Computed values

When the removal of one surface atom as H2O(g) on fluorinated MgO(111) with a bridging-F density of 13.1 nm⁻² and a HF coverage of 4.4 nm⁻² (0.92 nm² cell) is calculated with rev-vdW-DF2//r2SCAN+rVV10 (remark: not checked against measurements; a rebuilt layer, which a real surface needn't reach; an upper bound), the energy of removal at the most favourable site found, using surface ligands where any are needed is 2.50 eV.
We ran HSE06 on r2SCAN geometries on a Zn atom (bonded to 4 O; 2.87 Å from the defect) at an O vacancy (charge +2; the missing O was bonded to 2 In and 1 Zn; nearest metals In at 2.3 Å, Zn at 2.4 Å, In at 2.6 Å, Zn at 2.9 Å and In at 3.1 Å) in amorphous In-Ga-Zn oxide (In:Ga:Zn = 4:1:1) (remark: such values missed their lab check; a learned potential made the glass) and found that its ⁶⁷Zn quadrupole coupling constant (C_Q) is 10.9 MHz.
When the 13 O atoms (those within 4 Å of the defect) at an O vacancy (charge 0; the missing O was bonded to 2 In and 2 Ga; nearest metals Ga at 1.6 Å, In at 2.0 Å, In at 2.2 Å, Ga at 2.2 Å and Zn at 3.5 Å) in amorphous In-Ga-Zn-O (In:Ga:Zn = 2:3:1) is calculated with r2SCAN meta-GGA (remark: not checked against measurements; a learned potential made the glass), the mean O 1s binding energy shift in the initial-state approximation, relative to the same atoms without the defect is 0.05 eV.
When an isolated [100] nanowire with a diameter of 0.6 nm, made of cubic CoSi2 [Fm-3m, no. 225] (12 atoms per repeat, as Co4Si8, 300 K, current along the wire) is calculated with r2SCAN meta-GGA (remark: not checked against measurements; partly reconstructed from the ideal cut; magnetic here, unlike the bulk, perhaps spuriously; another spin state competes; another spin state is nearly tied, and may conduct very differently; gapped, so only thermal carriers conduct and the value is very unsure), the ballistic conductance G_b is 0.0335 G₀, the Sharvin conductance per unit cross section G_Sh/A is 0.0092 ×10¹⁵ S/m², the ratio of ballistic conductance per cross-sectional area to that of the bulk is 0.0116 and the conductivity ratio σ/σ_bulk assuming equal, constant relaxation times is 0.0017.
We ran r2SCAN meta-GGA on an O atom (bonded to 5 Zn; to 4 Zn without the defect; 2.71 Å from the defect) at an O vacancy (charge +2; the missing O was bonded to 4 Zn; nearest metals Zn at 1.5 Å, Zn at 1.9 Å, Zn at 2.8 Å, Zn at 2.9 Å and Zn at 3.0 Å) in amorphous oxide of In and Zn in the atomic ratio 1:3 (remark: such values missed their lab check; a learned potential made the glass; includes a lasting rearrangement of the glass) and found that its C_Q (e²qQ/h) of ¹⁷O is -3.05 MHz and its η (EFG) is 0.68.
When a (111)-oriented rock-salt MgO/ZnO superlattice (2 and 1 cation planes in turn, stress-free, space group P-3m1) is calculated with HSE06 on r2SCAN+rVV10 geometries (remark: not checked against measurements), the calculated bandgap is 5.05 eV.
We ran r2SCAN+rVV10 on rev-vdW-DF2 geometries on an ordered monolayer of the carboxylic acid C12H24O2 (R-COOH → RCOO* + ½ H2, R = undecyl) on bare Ta(110) (3.72 molecules per nm², 2 per cell) (remark: not checked against measurements) and found that its work function Φ of the uncoated substrate is 5.01 eV.
We ran HSE06 hybrid DFT on a Na dopant on a Ga site in beta-Ga2O3 [C2/m, no. 12] (on the Ga site with 6 O neighbours at a mean 2.00 Å, net spin 2 μB at charge +2 and 1 μB at charge +1) (remark: such values missed their lab check) and found that its E_rel (q = +2, from the q = +1 geometry) is 0.98 eV, its Huang–Rhys S of the final charge state +2 after a vertical transition at the geometry of charge state +1 is 24, its effective phonon energy at charge +2, +2/+1 configuration coordinate is 34 meV, its E_rel (q = +1, from the q = +2 geometry) is 1.18 eV, its Huang–Rhys S of the final charge state +1 after a vertical transition at the geometry of charge state +2 is 28 and its effective phonon energy at charge +1, +2/+1 configuration coordinate is 37 meV.
We ran r2SCAN+rVV10 on Sr-doped rock-salt CaO (1 Sr replacing Ca in 16 formula units) (stress-free, space group Im-3m, pseudocubic axes a ≤ b ≤ c) (remark: this method missed its lab check) and found that its soft phonon frequency for polarization along a is 272 1/cm, its soft-mode frequency along the b axis is 272 1/cm, its soft-mode wavenumber along c is 272 1/cm, its soft-mode share of the a-axis lattice permittivity is 0.80, its fractional soft-mode contribution to ε_ion along b is 0.80 and its proportion of the ionic dielectric response along c arising from the soft phonon is 0.80.
We ran harmonic transition-state theory on RPBE//rev-vdW-DF2 on the reaction NiH(tmeda)Cl* + H* → Ni(tmeda)Cl* + H2* on Al-terminated NiAl(100) (tmeda: tetramethylethylenediamine) (remark: the saddle has no imaginary mode on a rigid slab) and found that its log10 of the forward reaction rate per site in s⁻¹ at unit coverages and 200 °C is -3.2, its log10 of the forward reaction rate per site in s⁻¹ at unit coverages and 300 °C is -0.3, its log10 of the forward reaction rate per site in s⁻¹ at unit coverages and 400 °C is 1.8 and its common logarithm of the rate constant of the back reaction in s⁻¹ per site, at 300 °C and unit coverages is 3.8.
We ran RPBE ΔSCF on r2SCAN+rVV10 geometries on a Cl atom (bonded to Si, and to Ti of the surface; one of 2 alike) of intact adsorbed SiMe2Cl2 on clean TiN(100) (coverage 0.86 per nm²) (remark: its lab check passed, but had no case like this; partly dissociated, with a bond stretched by over 18%; at best metastable, as a reacted form is lower) and found that its binding energy of the Cl 2p3/2 photoemission line (zero at the Fermi level, calibrated using one measured line) is 199.25 eV.
We ran DFT (PBEsol) on Sr/Mo co-doped tetragonal HfO2 (P42/nmc) with 6.25% Sr and 6.25% Mo on the cation sites (stress-free, one quasi-random Hf28Sr2Mo2O64 cell) (remark: not checked against measurements; the tetragonal cell is distorted, and is tetragonal only on average) and found that its tr(ε_∞)/3 is 5.26.
We ran r2SCAN+rVV10 on N2H4 adsorbed on amorphous HfO2 with 6.7 F per nm² (coverage 0.84 per nm², intact) (remark: not checked against measurements; one small patch, and a learned potential made the glass; the surface is metastable, as it has a lower form; a bond of the surface opens) and found that its adsorption energy E_ads (negative = exothermic) is -1.88 eV.
We ran LC-ωPBE-D3(BJ)/SMD//B3LYP-D4 on the aqueous HO2⁻ etch step that breaks the Si-O bond of the SiO2 model cluster Si(OSiH3)3-OSiH3 but not the etchant's O-O bond (3 further explicit waters, etchant at 1 mol/L, associative path) (remark: this method missed its lab check) and found that its ΔG‡(25 °C, largest rise from reactants or any earlier minimum) is 62.3 kJ/mol and its log₁₀(k_TST/s⁻¹) per bond (25 °C, [etchant] = 1 M) is 1.9.
We ran r2SCAN+rVV10 on the band of the rock of CH3 bonded to Si (mixed with the antisymmetric Si-C stretch of CH3 bonded to Si; the 3rd highest in wavenumber of 3 such; 2 modes per cell) at the reacting site before the step O-SiMe3* + MoO2Cl2 → O-MoO2Cl* + SiMe3Cl (earlier: SiMe3(NMe2) binds at O-H and loses NMe2 as HNMe2) on hydroxylated (101) face of α-cristobalite SiO2 with 4.9 OH nm⁻² present as single silanols (1.6 nm² cell) (remark: not checked against measurements; less sure, as it couples to atoms that were held) and found that its IR intensity per cell from the dynamic dipole normal to the surface is 0.1 km/mol.
We ran RPBE//rev-vdW-DF2 on the reaction Ru(EtCp)2* → Ru(cyclo[C(CH2CH3)CCHCHCH])(EtCp)* + H* on Ru(10-15) precovered with 5.9 O per nm² (1.69 nm² cell) (remark: the layer rearranges into a higher form than its reference, and a lower one may exist; an adsorbate's ring lies on the surface, and has nearly left its metal; an adsorbed state may be short-lived; the search may have missed a lower arrangement of the layer; the reactant is unbound in this method, so this means little) and found that its E_a from the adsorbed reactant is 0.60 eV.